Sc3PdGa2AlGe2 (space group Amm2); r2SCAN; Sc-3d N(E_F) per eV per Sc atom: 0.64; Pd-4d N(E_F) per eV per Pd atom: 0.22; Ga-4s N(E_F) per eV per Ga atom: 0.054; Ga-4p N(E_F) per eV per Ga atom: 0.21; Al-3p N(E_F) per eV per Al atom: 0.16; Ge-4s N(E_F) per eV per Ge atom: 0.025
Au3PdLa2Ge4 (space group P-4m2); r2SCAN; ε_2^inter(3 eV): 12; ε_2^inter(5 eV): 7.7
ordered Na0.5Li1.5CeSe3 (space group C2/m); r2SCAN + SOC; VB spin splitting: 0.00 meV; valence-band linear Rashba/Dresselhaus spin-splitting coefficient: 0.00 eV Å; magnitude of the conduction-band spin splitting: 0.00 meV; spin-splitting coefficient α for conduction electrons: 0.00 eV Å
MnTl2Br5 (space group P4/mmm); r2SCAN; mean atomic spin moment of manganese including its induced spin density: 3.99 μ_B
K2LiMnCO7P (space group P21/m); r2SCAN+U; P 3p orbital occupancy per atom: 1.1; normalized first moment of the occupied P 3p projected density of states about the VBM: -5.47 eV; O 2p orbital occupancy per atom: 5.0; normalized first moment of the occupied O 2p projected density of states about the VBM: -3.60 eV
CrPbCsCl6 (space group P312); HSE06; calculated bandgap energy: 3.46 eV
PtMg3Sc4 (space group P4/mmm); r2SCAN; ε_2^inter(3 eV): 7.4; ε_2^inter(5 eV): 9.2
Ga2V5Nb (space group Pbam); r2SCAN; Nb-4d N(E_F) per eV per Nb atom: 0.37; V-3d N(E_F) per eV per V atom: 1.03; Ga-4s N(E_F) per eV per Ga atom: 0.008; Ga-4p N(E_F) per eV per Ga atom: 0.12
InMgGe (space group P-62m); r2SCAN; In 5s orbital occupancy per atom: 1.4; normalized first moment of the occupied In 5s projected density of states about E_F: -4.87 eV; In 5p orbital occupancy per atom: 1.9; normalized first moment of the occupied In 5p projected density of states about E_F: -4.21 eV; Ge 4s orbital occupancy per atom: 1.6; normalized first moment of the occupied Ge 4s projected density of states about E_F: -8.44 eV
MnMo2WB4 (space group Amm2); r2SCAN; principal component of the electric field gradient at the manganese site: 0.61 ×10²¹ V/m²; η_Q(Mn): 0.47; absolute value of the nuclear quadrupole coupling constant of manganese: 4.87 MHz; highest-frequency Mn NQR line: 1.41 MHz
CdPbF6 (space group P-31c); r2SCAN; VB1–VB2 splitting: 0.00 eV
Y2AuP2O (space group C2/m); r2SCAN (remark: elastically unstable); elastic constant C11: 126 GPa; elastic constant C12: 56.5 GPa; elastic constant C13: 48.1 GPa; elastic constant C22: 215 GPa; elastic constant C23: 85.2 GPa; elastic constant C33: 206 GPa
WTlCsS4 (space group P21/m); r2SCAN+rVV10; Cs 5p orbital occupancy per atom: 6.0; normalized first moment of the occupied Cs 5p projected density of states about the VBM: -7.26 eV; Tl 6s orbital occupancy per atom: 1.9; normalized first moment of the occupied Tl 6s projected density of states about the VBM: -3.67 eV; Tl 6p orbital occupancy per atom: 0.9; W 5d orbital occupancy per atom: 4.6
C11H18N4O2S2 (space group P-1); r2SCAN+rVV10; average net Bader charge per C atom: 0.33 e; average net Bader charge per H atom: 0.06 e; average net Bader charge per O atom: -0.59 e; average net Bader charge per N atom: -0.85 e; average net Bader charge per S atom: -0.02 e
LaPSe4 (space group P21/m); r2SCAN+rVV10; effective mass of electrons along the crystallographic b axis: 0.44 m_e; effective mass of electrons at an angle of 7° to the crystallographic a axis: 1.1 m_e; electron m* at 7° relative to the a–b plane normal: 2.2 m_e
Y3Lu5O12 (space group I212121); r2SCAN; elastic constant C11: 238 GPa; elastic constant C12: 118 GPa; elastic constant C13: 118 GPa; elastic constant C22: 239 GPa; elastic constant C23: 118 GPa; elastic constant C33: 238 GPa